* (110) surface of zinc-blende ZnS with a H2S coverage of one per top Zn, one third of it dissociated into SH and H, etch step *Zn + *SH + HCl(g) + H2O(g) → *Zn-Cl + H2O(g) + H2S(g) (HCl turning SH into H2S, with H2O as the proton's relay), surface unit cell of 1.22 nm²: transition-state theory on ωB97M-V//r2SCAN+rVV10 (remark: not checked against measurements; the reference surface relaxed to a lower form) log10 of the rate constant of crossing the barrier in s⁻¹ (from the adsorbed state, 25 °C) 4.8, log10 of the rate constant of crossing the barrier in s⁻¹ (from the adsorbed state, 250 °C) 8.7, log10 of the rate constant of crossing the barrier in s⁻¹ (from the adsorbed state, 600 °C) 10.9
* SiH2I adsorbate on a tetragonal WSi2(112) slab with Si termination and a pre-existing Br adlayer of 6.4 atoms nm⁻², 1.24 nm² surface supercell: rev-vdW-DF2 (remark: this method missed its lab check on clean surfaces; the surface itself rearranges; the layer rearranges into a higher form than its reference, and a lower one may exist; an adsorbed state may be short-lived; the layer has a lower arrangement that the search missed) change in adsorption energy from the clean surface (positive if weaker) 1.24 eV
* Pca2₁ HfO2 with 6.25% La on cation sites, compensated by vacancies on 1.56% of O sites, ε = 0% (biaxial), (111) film, Hf30La2O63 SQS supercell, uniform P reversal, spacer and polar layers trading places: DFT-r2SCAN (remark: not checked against measurements; another path to the same state is lower) switching barrier 65.7 meV per formula unit
* non-crystalline In2O3, O atom (bonded to 4 In; 3.28 Å from the defect) at an O vacancy (charge +2; the missing O was bonded to 4 In; nearest metals In at 2.1 Å, In at 2.3 Å, In at 2.6 Å, In at 2.7 Å and In at 3.3 Å): HSE06 on r2SCAN geometries (remark: such values missed their lab check; a learned potential made the glass) quadrupole coupling C_Q of ¹⁷O 1.19 MHz
* glassy Al3O3N, reaction Al-O + H2 → Al-H + H-O of one molecule with one Al-O bond, at one 1.78 Å bond picked for a low product, with the attacked Al bonded to 4 O and 1 N, and the leaving O to 3 Al at angles of 131° and 134° to the bond: transition-state theory on r2SCAN+rVV10 (remark: not checked against measurements; a learned potential made the glass; other bonds change too; the search is unsure in glasses with a metal; rough, as the saddle's unstable mode wasn't resolved; the attacked bond doesn't fully break; no tunnelling or back reaction) log10 of the rate constant in s⁻¹ (once the molecule is beside the bond, 400 °C) 5.3, log10 of the rate per bond in s⁻¹ (in equilibrium with the gas at 1 bar, 400 °C) -7.4, log10 of the rate constant in s⁻¹ (once the molecule is beside the bond, 900 °C) 8.3, log10 of the rate per bond in s⁻¹ (in equilibrium with the gas at 1 bar, 900 °C) -1.6
* HBr/Cu2O(111) (7.3 molecules nm⁻² adsorbed on the clean surface), surface unit cell of 1.24 nm²: HSE06//r2SCAN+rVV10 (remark: a rebuilt layer, which a real surface needn't reach) shift of the vacuum level from the unmodified surface (against the potential deep in the slab) 0.36 eV
* nonpolar Pbcn phase of HfO2 with 3.12% cation-site La and 1.56% anion-site H substitution, σ = 0, single SQS configuration, Hf31LaO63H: r2SCAN+rVV10 mean Bader charge of La 2.15 e, mean Bader charge of Hf 2.73 e, mean Bader charge of O -1.37 e, mean Bader charge of H -0.64 e
* h-boron nitride, Be–vacancy defect pair (BeB–VN), at the measured lattice, charge -1, spin 1/2, about C2v symmetry, nucleus: N with 3 B at 1.46 to 1.52 Å, 1.52 Å from the atom with the most spin, mean of 2 alike: DD-PBE0 on HSE06 geometries isotropic ¹⁴N hyperfine coupling a -2.59 MHz, axial ¹⁴N hyperfine coupling b (A∥ = a + 2b) 0.62 MHz, quadrupole coupling eQVzz/h of ¹⁴N 1.07 MHz, net spin on the atom (in its Voronoi cell) 0.010 electrons
* the gas-phase dissociative ionization e⁻ + GeMe3(NSi2H6) → GeMe3 + NSi2H6⁺ (rearranged) + 2 e⁻: CCSD(T)//ωB97X-D3(BJ) (remark: not checked against measurements) thermochemical threshold energy at 0 K 10.07 eV
* cobalt disilicide (Fm-3m), random substitution of cobalt by fluorine, mean over directions with stationary atoms, defect-to-lattice-site ratio 12.1:100, or 36% of the cobalt positions: r2SCAN + Kubo-Greenwood on PBEsol geometries (remark: the true value may be far higher, owing to localization; the lattice partly rebuilt itself on relaxing; a cell changed shape, which a film might not allow) residual resistivity 398 μΩ cm, residual resistivity per defect concentration 33 μΩ cm per % of sites
* rutile TiO2 (P42/mnm), Os on Ti's site, charge -1, spin 1/2, about C2h symmetry, nucleus: Os with 6 O at 2.00 to 2.06 Å, part of the defect and with the most spin: PBEsol on HSE06 geometries (remark: transition-metal guests' couplings missed their lab check; much of the isotropic part may be the PAW potential's error; the PAW potential made test molecules' isotropic parts too large; the orbital term is left out, and may be large; the isotropic part lacks core polarization) isotropic ¹⁸⁹Os hyperfine coupling a -210 MHz
* InF3(01-12), ligand transfer F* + B(CH3)3 → CH3* + BF(CH3)2, which hands CH3 to a top In atom (originally bonded to 6 F), surface unit cell of 1.17 nm²: RPBE//r2SCAN+rVV10 (remark: r2SCAN+rVV10 missed its lab check on barriers) activation barrier (from the adsorbed state) 0.06 eV, transition-state energy (relative to the separated reactants) 0.49 eV, reverse barrier (from the adsorbed products) 0.63 eV
* Ge(111), with one H on each top Ge atom, etch step (*Ge)SiH(OH)2 + HCl(g) → *GeH + SiHCl(OH)2(g) (HCl breaking the last Si-Ge back bond), 1.25 nm² cell: transition-state theory on rev-vdW-DF2//r2SCAN+rVV10 (remark: r2SCAN+rVV10 missed its lab check on barriers) log10 of the rate of crossing the barrier in s⁻¹ (from the gas at 1 Torr, per free site, 25 °C) -10.9, log10 of the rate of crossing the barrier in s⁻¹ (from the gas at 1 Torr, per free site, 250 °C) -5.4, log10 of the rate of crossing the barrier in s⁻¹ (from the gas at 1 Torr, per free site, 600 °C) -2.3, log10 of the rate constant of crossing the barrier in s⁻¹ (from the adsorbed state, 25 °C) -5.7, log10 of the rate constant of crossing the barrier in s⁻¹ (from the adsorbed state, 250 °C) 1.8, log10 of the rate constant of crossing the barrier in s⁻¹ (from the adsorbed state, 600 °C) 5.8
* adsorbed CH3O on Rh(100): RPBE//rev-vdW-DF2 (remark: the same calculation in rev-vdW-DF2 missed its lab check) formation energy (against CH4(g), H2O(g) and H2(g)) 1.45 eV
* a-Al2O3/a-SiO2 stack, O atom (bonded to 3 Al at 1.77 to 1.86 Å; 2.4 Å from the defect's centre; 2.9 Å into the amorphous Al2O3 from the interface) at an O vacancy (charge -2; 5.2 Å into the amorphous Al2O3 from the interface) in a stack: r2SCAN ΔSCF on HSE06 geometries (remark: atoms' shifts narrowly missed their lab check; one small model of the interface) core-level O 1s binding-energy shift (relative to the mean line inside the amorphous Al2O3 without the defect) -0.24 eV
* titanium adatom on the silicon-terminated (021) face of C49-phase TiSi2, surface atoms repositioned to the most stable arrangement identified in the cell of the ideal termination: DFT-PBEsol (remark: not checked against measurements; uses lower magnetic states in which it wasn't relaxed) effective formation energy (against the bulk, stoichiometric crystal at 300 °C) 1.49 eV
* gas-phase exchange reaction V(N(CH3)2)4 + SiH2Cl2 → V(N(CH3)2)3Cl + SiH2ClN(CH3)2: PBE0-D3(BJ)//ωB97X-D3(BJ) (remark: not checked against measurements; part of the path wasn't followed, so the barrier may be higher) activation enthalpy at 298 K (from separated reactants, doublet path) 20.7 kJ/mol
* gas-phase TS for protolytic formation of Mo(CH3O)2F4 from Mo(CH3O)F5 and CH3OH with release of HF, on the S = 0 spin surface: ωB97X-D3(BJ) Mo-F distance (breaking bond) 2.37 Å, Mo-F Mayer bond order (breaking bond) 0.41, H-O distance (breaking bond) 1.29 Å, H-O Mayer bond order (breaking bond) 0.33, Mo-O distance (forming bond) 2.06 Å, Mo-O Mayer bond order (forming bond) 0.69
* α-AlF3(01-12) with a single AlF3 ad-unit, ligand transfer F* + Sn(acac)2 → acac* + SnF(acac), which hands acac to the added Al atom (originally bonded to 5 F), surface unit cell of 1.92 nm²: HSE06-D3(BJ)//r2SCAN+rVV10 (remark: not checked against measurements) energy of the most strongly bound state found (relative to the separated reactants) -2.94 eV
* beta-gallium oxide, Ca–Zr defect pair (CaGa–ZrGa), lowest-energy structure taken separately for each charge: HSEsol (remark: the supercell may bias an open shell's anisotropy; not checked against measurements) lowest principal value of the elastic dipole (positive if it expands the crystal) (charge +1, Fermi level at the valence band top) 16.7 eV, middle principal value of the elastic dipole (positive if it expands the crystal) (charge +1, Fermi level at the valence band top) 23.6 eV, highest principal value of the elastic dipole (positive if it expands the crystal) (charge +1, Fermi level at the valence band top) 26.9 eV
* Hf0.5Zr0.5O2, tetragonal, S.G. P42/nmc, cation sites 6.25% Sr and 12.5% Ta, σ = 0, single SQS configuration, Hf13Zr13Ta4Sr2O64: DFT-PBEsol (remark: not checked against measurements; the tetragonal cell is distorted, and is tetragonal only on average) shortest edge of the pseudocubic cell 5.099 Å, middle edge of the pseudocubic cell 5.116 Å, longest edge of the pseudocubic cell 5.144 Å
* SiGe:Se (F-43m, N_Se = 7.3×10²⁰ cm⁻³, 3.12% of Ge sites), ordered alloy, periodic dopants in charge state q = 0, undoped lattice parameters from r2SCAN, w/o SOC: HSE06 on r2SCAN geometries (remark: not checked against measurements; its carriers are neither clearly free nor bound; the conduction band edge is ill-defined) shift on doping of the lowest level into which the conduction band edge splits -0.339 eV, spectral weight of the lowest level into which the conduction band edge splits 45 %, shift on doping of the second-lowest level into which the conduction band edge splits 0.015 eV, spectral weight of the second-lowest level into which the conduction band edge splits 24 %, shift on doping of the third-lowest level into which the conduction band edge splits 0.248 eV, spectral weight of the third-lowest level into which the conduction band edge splits 29 %
* uncovered monoclinic WO3 (001), ligand transfer O* + Hacac → O-H* + acac*, which hands acac to a top W atom (originally bonded to 5 O), surface unit cell of 1.08 nm²: r2SCAN+rVV10 (remark: not checked against measurements) adsorption energy before reaction (negative if bound) -1.41 eV
* HfO2 (Pca21), C on O's site next to a vacancy of O, charge -4, at a 3-fold site of O, C1 symmetry, local vibrational mode: the only one, mainly a stretch of Hf-C: DFT-r2SCAN (remark: its lab check passed, but had no case like this) harmonic wavenumber 844 cm-1, harmonic wavenumber (¹³C in place of ¹²C at the defect's C) 817 cm-1